First-principles data

crystal, system, functional, remark, "log₁₀ of the uptake selectivity ratio, TiSi2(001) over SiO2, at 150 °C", "log₁₀ of the uptake selectivity ratio, TiSi2(001) over SiO2, at 250 °C"
clean C54-type TiSi2(001) in comparison with amorphous SiO2 at a surface OH concentration of 4.1 per nm², "initial uptake of HfCl4 after the inhibitor butylphosphonic acid (100 Pa; a layer with a one-molecule gap in each cell wherever it stays), precursor pressure of 10 Pa", transition-state theory on optB88-vdW//r²SCAN+rVV10 (no better than guessing on published processes), "r2SCAN+rVV10 missed its lab check on sticking probabilities; first steps on ideal surfaces, not a film's selectivity; one patch of a glass that a learned potential made; the slab has a lower form; this approach missed its lab check on selectivity; uptake on SiO2 may be too high; uptake on TiSi2(001) is rough", 0.0, 0.0